{"compound": "amorphous Ga-Zn mixed oxide with a molar Ga-to-Zn ratio of 2:1", "system": "Zn atom (bonded to 4 O; 3.86 Å from the defect) at interstitial H (charge -1; as H on metal; nearest metals Zn at 1.7 Å, Zn at 1.7 Å, Ga at 2.5 Å, Ga at 3.1 Å and Ga at 3.3 Å)", "method": "r²SCAN", "remark": "such values missed their lab check; a learned potential made the glass; usually not the lowest form at this charge; includes a lasting rearrangement of the glass; the sign means little, as η is near 1", "⁶⁷Zn NQCC (C_Q) [MHz]": -10.3, "quadrupole asymmetry parameter η": 0.97}
{"compound": "amorphous In-Ga-Zn oxide (In:Ga:Zn = 1:4:1)", "system": "Zn atom (bonded to 4 O; 3.10 Å from the defect) at an O vacancy holding one H (charge +1; as H on metal; the missing O was bonded to 1 In, 1 Ga and 1 Zn; nearest metals Ga at 2.1 Å, Zn at 2.1 Å, In at 2.7 Å, Ga at 2.7 Å and Zn at 3.1 Å)", "method": "r²SCAN", "remark": "such values missed their lab check; a learned potential made the glass", "⁶⁷Zn NQCC (C_Q) [MHz]": -11.0, "quadrupole asymmetry parameter η": 0.81}
{"compound": "amorphous In-Ga-Zn-O (In:Ga:Zn = 3:2:1)", "system": "Zn atom (bonded to 4 O; 3.80 Å from the defect) at an O vacancy holding two H (charge +2; as one H on metal and a hydroxyl; the missing O was bonded to 1 In, 1 Ga and 1 Zn; nearest metals Zn at 1.9 Å, Ga at 1.9 Å, In at 2.3 Å, Ga at 3.3 Å and In at 3.7 Å)", "method": "LAK on r²SCAN geometries", "remark": "such values missed their lab check; a learned potential made the glass", "⁶⁷Zn NQCC (C_Q) [MHz]": -18.7}
{"compound": "amorphous Ga-Zn mixed oxide with a molar Ga-to-Zn ratio of 1:2", "system": "Zn atom (neighbours O at 1.84, 1.87 and 1.92 Å; nearest metal Zn at 2.98 Å; 2.12 Å from the defect) at an O vacancy (charge +2; the missing O was bonded to 4 Zn; nearest metals Zn at 1.9 Å, Zn at 2.1 Å, Zn at 2.4 Å, Zn at 3.0 Å and Zn at 3.3 Å)", "method": "HSE06 on r²SCAN geometries", "remark": "such values missed their lab check; a learned potential made the glass", "⁶⁷Zn NQCC (C_Q) [MHz]": 56.3, "quadrupole asymmetry parameter η": 0.53}
{"compound": "amorphous Ga-Zn mixed oxide with a molar Ga-to-Zn ratio of 5:1", "system": "Zn atom (bonded to 4 O; 3.49 Å from the defect) at an O vacancy holding one H (charge +1; as H on metal; the missing O was bonded to 2 Ga and 1 Zn; nearest metals Ga at 1.7 Å, Zn at 2.0 Å, Ga at 2.5 Å, Ga at 2.8 Å and Ga at 3.2 Å)", "method": "r²SCAN", "remark": "such values missed their lab check; a learned potential made the glass", "⁶⁷Zn NQCC (C_Q) [MHz]": 43.7, "quadrupole asymmetry parameter η": 0.72}
{"compound": "amorphous In-Ga-Zn oxide (In:Ga:Zn = 1:3:6)", "system": "Zn atom (bonded to 4 O; 3.66 Å from the defect) at an O vacancy (charge +2; the missing O was bonded to 1 Ga and 3 Zn; nearest metals Zn at 2.0 Å, Zn at 2.1 Å, Zn at 2.1 Å, Ga at 2.5 Å and Zn at 3.2 Å)", "method": "r²SCAN", "remark": "such values missed their lab check; a learned potential made the glass", "⁶⁷Zn NQCC (C_Q) [MHz]": 23.0, "quadrupole asymmetry parameter η": 0.08}
{"compound": "amorphous In-Ga-Zn oxide (In:Ga:Zn = 1:1:2)", "system": "Zn atom (neighbours O at 1.88, 1.89 and 1.95 Å; nearest metal Ga at 2.95 Å; 2.3 Å from the defect) at an O vacancy (charge +2; the missing O was bonded to 1 Ga and 3 Zn; nearest metals Zn at 2.2 Å, Zn at 2.3 Å, Zn at 2.3 Å, Ga at 2.7 Å and Zn at 3.2 Å)", "method": "LAK on r²SCAN geometries", "remark": "such values missed their lab check; a learned potential made the glass", "⁶⁷Zn NQCC (C_Q) [MHz]": 54.4, "quadrupole asymmetry parameter η": 0.16}
{"compound": "amorphous In-Zn mixed oxide with a molar In-to-Zn ratio of 1:1", "system": "Zn atom (bonded to 4 O; 2.96 Å from the defect) at interstitial H (charge +1; as a hydroxyl; nearest metals Zn at 2.3 Å, Zn at 2.3 Å, Zn at 2.6 Å, Zn at 2.9 Å and In at 3.0 Å)", "method": "HSE06 on r²SCAN geometries", "remark": "such values missed their lab check; a learned potential made the glass", "⁶⁷Zn NQCC (C_Q) [MHz]": 22.5}
{"compound": "amorphous In-Zn mixed oxide with a molar In-to-Zn ratio of 2:1", "system": "Zn atom (bonded to 4 O; 3.73 Å from the defect) at an O vacancy holding two H (charge 0; as two H on metals; the missing O was bonded to 4 In; nearest metals In at 2.1 Å, In at 2.3 Å, In at 2.4 Å, In at 2.8 Å and Zn at 3.7 Å)", "method": "HSE06 on r²SCAN geometries", "remark": "such values missed their lab check; a learned potential made the glass", "⁶⁷Zn NQCC (C_Q) [MHz]": 26.2}
{"compound": "amorphous Ga-Zn oxide (Ga:Zn = 1:1)", "system": "Zn atom (bonded to 5 O; to 4 O without the defect; 3.97 Å from the defect) at interstitial H (charge -1; as a hydroxyl; nearest metals Zn at 2.2 Å, Zn at 2.4 Å, Ga at 2.5 Å, Ga at 3.0 Å and Ga at 3.0 Å)", "method": "HSE06 on r²SCAN geometries", "remark": "such values missed their lab check; a learned potential made the glass; metals trap two of the electrons; includes a lasting rearrangement of the glass", "⁶⁷Zn NQCC (C_Q) [MHz]": 17.0}
{"compound": "a-InGaZnO4 cooled at a rate of 3 × 10¹² K/s", "system": "Zn atom (with a share of the trapped electrons; neighbours O at 2.00, 2.05 and 2.08 Å; nearest metal Ga at 2.42 Å; 2.46 Å from the defect) at interstitial H (charge -1; as a hydroxyl; nearest metals Zn at 2.5 Å, In at 2.6 Å, In at 2.7 Å, In at 2.7 Å and In at 2.7 Å)", "method": "LAK on r²SCAN geometries", "remark": "such values missed their lab check; a learned potential made the glass; metals trap two of the electrons, and in HSE06 such forms are almost never as stable as charge +1; includes a lasting rearrangement of the glass", "⁶⁷Zn NQCC (C_Q) [MHz]": 20.5, "quadrupole asymmetry parameter η": 0.60}
{"compound": "amorphous In-Zn oxide (In:Zn = 1:2)", "system": "Zn atom (bonded to 4 O; 3.41 Å from the defect) at an O vacancy holding two H (charge 0; as two H on metals; the missing O was bonded to 1 In and 3 Zn; nearest metals Zn at 1.9 Å, Zn at 2.0 Å, In at 2.1 Å, Zn at 2.7 Å and Zn at 2.9 Å)", "method": "HSE06 on r²SCAN geometries", "remark": "such values missed their lab check; a learned potential made the glass", "⁶⁷Zn NQCC (C_Q) [MHz]": 20.0}
{"compound": "amorphous In-Ga-Zn-O (In:Ga:Zn = 2:1:3)", "system": "Zn atom (bonded to 3 O; to 4 O without the defect; 2.94 Å from the defect) at interstitial H (charge -1; as H on metal; nearest metals Zn at 1.7 Å, In at 1.9 Å, Zn at 2.9 Å, Zn at 3.4 Å and Ga at 3.5 Å)", "method": "HSE06 on r²SCAN geometries", "remark": "such values missed their lab check; a learned potential made the glass; usually not the lowest form at this charge; includes a lasting rearrangement of the glass", "⁶⁷Zn NQCC (C_Q) [MHz]": 54.8}
{"compound": "amorphous Ga-Zn oxide (Ga:Zn = 1:5)", "system": "Zn atom (bonded to 4 O; 3.63 Å from the defect) at an O vacancy holding two H (charge 0; as two H on metals; the missing O was bonded to 1 Ga and 3 Zn; nearest metals Ga at 1.6 Å, Zn at 2.1 Å, Zn at 2.2 Å, Zn at 3.0 Å and Zn at 3.5 Å)", "method": "HSE06 on r²SCAN geometries", "remark": "such values missed their lab check; a learned potential made the glass; includes a lasting rearrangement of the glass", "⁶⁷Zn NQCC (C_Q) [MHz]": 25.6}
{"compound": "amorphous In-Ga-Zn-O (In:Ga:Zn = 3:1:1)", "system": "Zn atom (bonded to 5 O; 2.32 Å from the defect) at interstitial H (charge -1; as a hydroxyl; nearest metals Zn at 2.3 Å, In at 2.4 Å, In at 2.5 Å, In at 3.0 Å and In at 3.2 Å)", "method": "r²SCAN", "remark": "such values missed their lab check; a learned potential made the glass; it may ionize in a larger cell; metals trap two of the electrons, and in HSE06 such forms are almost never as stable as charge +1; the sign means little, as η is near 1", "⁶⁷Zn NQCC (C_Q) [MHz]": 16.7, "quadrupole asymmetry parameter η": 0.96}
{"compound": "amorphous In-Ga-Zn-O (In:Ga:Zn = 5:1:6)", "system": "Zn atom (bonded to 4 O at 1.92 to 2.12 Å), sample 6, generated by quenching, no defect introduced", "method": "r²SCAN with semicore states", "remark": "such values missed their lab check; a learned potential made the glass", "⁶⁷Zn NQCC (C_Q) [MHz]": 43.4}